Within DD-RSH-CAM, CsRbLi2Se2 in P4mm (on the lattice of CsRbLi2S2) is found to have a calculated band gap Eg of 4.2 eV. rhombohedral Rb4AgH5 in R-3m was studied in DFT-r2SCAN, where its theoretical density equals 3.449 g/cm^3, its ⟨dNN⟩ equals 2.758 Å, its lattice parameter a equals 3.906 Å, its lattice parameter c equals 49.72 Å and its average Ag-site bond length (6 nearest neighbors) equals 2.435 Å. Within AFQMC, orthorhombic AuHS in Aem2 is found to have a cohesive energy of the solid of 3.072 eV per atom. Within DFT-r2SCAN, rhombohedral Zr2InC in R3m is found to have a density of states within about 0.2 eV of the Fermi energy of 0.261 states/eV per atom and a ⟨vF⟩ of 5.974 10⁵ m/s. Within DFT-PBEsol, tetragonal RhIr2Al3 in P4/mmm (on the lattice of RhNi2Al3) is found to have a density of states within about 0.2 eV of the Fermi energy of 0.190 states/eV per atom, a direction-averaged Drude plasma frequency of 4.389 eV, an intraband plasma frequency ωp (E ∥ ab) of 4.378 eV, a bare c-axis plasma frequency ωp,c of 4.410 eV, a bulk resistivity × MFP, directional mean of 20.98 10⁻¹⁶ Ω m² and a ρ0λ within the basal plane of 19.90 10⁻¹⁶ Ω m². Within DFT (LDA), cubic Rb2LiInF6 in Fm-3m is found to have a cell volume per atom of 14 A^3/atom. triclinic zinc metasilicate in P-1 was studied in MACE-MPA-0 (machine-learned potential), where its lowest Γ-point phonon frequency excluding acoustic modes (imaginary reported as negative) equals 69.48 1/cm. rhombohedral KNdSe2 in R-3m was studied in PET-OMat-S (machine-learned potential) (remark: without LO-TO splitting), where its highest-frequency Γ mode without LO–TO splitting equals 167 1/cm. Within r2SCAN+rVV10, monoclinic PtS6F2 in C2/m is found to have a theoretical density of 3.978 g/cm^3, a ⟨dNN⟩ of 2.027 Å, a lattice parameter a of 8.167 Å, a b-axis length of 11.31 Å, a lattice parameter c of 4.107 Å and an angle between the a and c axes of the conventional cell of 110.5 deg. Within DFT-r2SCAN, tetragonal NbWRhAl in P4mm is found to have a density of states within about 0.2 eV of the Fermi energy of 0.736 states/eV per atom, a ⟨vF⟩ of 3.229 10⁵ m/s, a direction-averaged Drude plasma frequency of 4.158 eV, an intraband plasma frequency ωp (E ∥ ab) of 4.637 eV, a bare c-axis plasma frequency ωp,c of 2.978 eV and a bulk resistivity × MFP, directional mean of 11.17 10⁻¹⁶ Ω m². WC-type MoN in P-6m2 (+3.6% shear strain between [11-20] and [0001]) was studied in DFT-PBEsol (remark: without LO-TO splitting), where its highest-frequency Γ mode without LO–TO splitting equals 558 1/cm. monoclinic Na4H2O2BrCl in Pm was studied in OFR2, where its cell volume per atom equals 15 A^3/atom. Within LAK, cubic PtIn2 in Fm-3m (+2.4% biaxial strain in the (111) plane) is found to have a calculated band gap Eg of 0.0 eV. Within DFT-r2SCAN, TaIr4Al5 in P4/mmm is found to have a cell volume per atom of 14 A^3/atom. wurtzite beryllia (+3.6% shear strain between [11-20] and [0001]) was studied in r2SCAN+rVV10, where its elastic strain energy equals 4.066 meV/atom and its shear component of the stress tensor equals 5.264 GPa. tetragonal ZrTiAu in I4mm was studied in PET-OMat-S (machine-learned potential), where its bulk modulus B0 equals 123 GPa.